Computed values

PBEsol+DMFT gives Mn4VFeGe2N2 (space group I422) a maximum PM-phase persistent d-shell moment of 1.459 μ_B, a maximum short-time (τ = 0) d-shell moment of 2.392 μ_B and a quasi-particle mass in units of the bare band mass of 3.127.
HSE06 predicts that Ag3Cd2SbO6 (space group C2/m) has an electron effective mass of 0.33 m0.
GGA-PBEsol predicts that Ag2PbSSe2 (space group Cmc2_1) has a formation energy from the elements of -0.07 eV per atom.
optB88-vdW gives C2H9N4O4P (space group Cc) (remark: doubtful) an electron effective mass of 3.98 m0.
GGA-PBEsol gives In2Al3As3Sb2 (space group Imm2) (+1% (001) biaxial strain) a computed band gap of 0.32 eV.
PET-OMat-S (machine-learned potential) gives LaGa2 (space group P6/mmm) (-2% strain applied along the [1-100] axis) a frequency of the lowest Γ-point optical mode (negative values denote imaginary frequencies) of 52.86 1/cm.
SevenNet-0 (machine-learned potential) predicts that Pd4CoNiIn6 (space group I4/mmm) has a VRH shear modulus G of 15.22 GPa, a Hill-averaged Young's modulus of 43.87 GPa, a c11 of 146.4 GPa, a c12 of 97.79 GPa, a c13 of 126.4 GPa and a c33 of 152.4 GPa.
r²SCAN+SOC gives Mg2Y2Rh4SnSi3 (space group P-1) (P-1-type order, 42% pairs of dissimilar atoms) (remark: doubtful: it includes the strain energy of another functional's geometry) a relative energy E_rel (reference: Cm ordering) of -5.489 meV per atom.
Stillinger-Weber (force field) gives ordered ZnSe0.2Te0.8 (space group I-4) (remark: without LO-TO splitting) a highest Γ-point phonon frequency of 304 1/cm.
HSEsol predicts that Al5InN6 (space group P2/m) has a computed band gap of 4.75 eV.
GGA-PBEsol predicts that Al2Ru (space group P4/mmm) has a mean density of states in a window of roughly ±0.4 eV centred on E_F of 0.399 states/eV per atom.
MS-B86bl predicts that Cu3Pb (space group I4/mmm) (remark: doubtful: it includes the strain energy of another functional's geometry) has an E − E(Pmmn) of 79.45 meV per atom.
HSE06 gives SnSb3 (space group R-3m) a mean density of states in a window of roughly ±0.2 eV centred on E_F of 0.263 states/eV per atom.
HSE06 predicts that Ag6Cu (space group R-3) (remark: without LO-TO splitting) has a highest Γ-point phonon frequency of 156 1/cm.
SOGGA11-X predicts that PbZn3S2Se2 (space group Cmm2) has a computed band gap of 3.21 eV.
LDA predicts that HfTiO4 (space group Pm) (on the lattice of HfZrO4) has an orientationally averaged effective hole mass (harmonic average) of 1.220 m0.
mBJ predicts that Cs2AlGaC4O12 (space group P-1) (-1% uniaxial strain along [100]) has a 50th-percentile optical transition energy of 15.42 eV.
r²SCAN predicts that MgCd5Se2Te4 (space group P3m1) has a c13 of 29.65 GPa, a c33 of 71.70 GPa, a c44 of 11.77 GPa, a Poisson's ratio (Hill) of 0.354, a longitudinal acoustic velocity (polycrystalline average) of 3.409 km s⁻¹ and a polycrystalline transverse sound velocity of 1.620 km s⁻¹.
r²SCAN+rVV10 gives CaPd4O8 (space group R-3m) (+1.5% (0001) biaxial strain) (remark: doubtful: the average over energy may be far from the value at the Fermi level itself, and can even change the other way) a mean density of states in a window of roughly ±0.4 eV centred on E_F of 0.726 states/eV per atom.
r²SCAN predicts that In3GaAs2Sb2 (space group Pmm2) (+3% (001) biaxial strain) has a mean atomic volume of 31.0 Å³/atom.
r²SCAN gives Pd5AuIn4 (space group P4/mmm) (+2% (100) biaxial strain) a mean atomic volume of 17.4 Å³/atom.
PET-OMat-S (machine-learned potential) predicts that Ti6MoFe (space group I4/mmm) has a frequency of the lowest Γ-point optical mode (negative values denote imaginary frequencies) of 123.3 1/cm.
SevenNet-0 (machine-learned potential) predicts that Rb2LaYTe4 (space group P2/m) has a frequency of the lowest Γ-point optical mode (negative values denote imaginary frequencies) of 24.27 1/cm.
HSE06 predicts that BeCN2 (space group I-42d) ((001) biaxial strain, ε_∥ = +1.5%, ε_⊥ = 0) has an electron effective mass of 0.85 m0.
r²SCAN predicts that ScRhPtSn (space group I-4m2) ((110) biaxial strain, ε_∥ = +4.5%, ε_⊥ = 0) has a mean nearest-neighbor separation of 2.933 angstrom, a minimum first-shell distance around Sc of 2.933 angstrom and a maximum distance from Sc to its first-shell neighbors of 3.120 angstrom.
HSE06 predicts that FeCo3Pt (space group P2_1/m) (at 8 GPa) has a net magnetization of 1.90 μB per atom.
HSE06 gives K4Cd4As2BiSb (space group I4mm) a mean atomic volume of 30.6 Å³/atom.
HLE17 gives rock-salt calcium oxide (space group Fm-3m) ((110) biaxial strain, ε_∥ = -3.6%, ε_⊥ = 0) (remark: doubtful) an electron effective mass of 0.63 m0. Measurements on unstrained CaO (phase not stated) find an electron mass of 0.5 m_e (700 K, Hall mobility).
r²SCAN+D3(BJ) gives PF4 (space group P1) a mean atomic volume of 14.2 Å³/atom.
r²SCAN gives BaCaTi2O6 (space group Pmm2) (-1.2% (100) biaxial strain) a mean atomic volume of 12.1 Å³/atom.
HSE06+D3(BJ) gives C6H5FN2 (space group P-1) (at 3 GPa) a computed minimum direct energy gap of 4.394 eV.
LDA predicts that SrPbGe2O6 (space group Fm-3m) (-0.75% uniaxial strain along [111]) has a mean atomic volume of 11.0 Å³/atom.